Calculated properties

We ran DFT-r2SCAN on delafossite AgInO2 and found that its stiffness matrix element C33 is 322.6 GPa, its stiffness matrix element C44 is 10.00 GPa and its ν (Hill average) is 0.384.